Computed values

AlHBr [Immm]
functional: LDA
remark: doubtful: it includes the strain energy of another functional's geometry
formation energy from the elements: -0.26 eV per atom

tetragonal ZrTaAg [P4/nmm, #129]
functional: PBEsol
cell volume per atom: 18.6 A^3/atom

tetragonal MgCdSe2 [P-4m2, #115]
functional: r2SCAN
lowest Γ-point phonon frequency excluding acoustic modes (imaginary reported as negative): 40.54 cm-1

rhombohedral As2SSe2 [R-3m, #166]
functional: optB86b-vdW
cell volume per atom: 22.2 A^3/atom

orthorhombic MnCo [Pmma, #51], pressure: 8 GPa
functional: MEAM (force field)
remark: without LO-TO splitting
highest Γ-point phonon frequency: 279 cm-1

monoclinic BaSrHf3Se8 [Cm, #8]
functional: PBEsol
Voigt–Reuss–Hill shear modulus: 14.62 GPa
Young's modulus (Voigt–Reuss–Hill average): 39.51 GPa
Poisson's ratio (Hill): 0.351
polycrystalline longitudinal sound velocity: 3.214 km s⁻¹
polycrystalline shear wave velocity: 1.541 km s⁻¹

orthorhombic La2Co4B2SiGe [Amm2, #38]
functional: rev-vdW-DF2
density of states N(E) averaged over approximately EF ± 0.4 eV: 0.599 states/eV per atom

CsYIn2BrCl5 [P1]
functional: PBEsol
cell volume per atom: 34.8 A^3/atom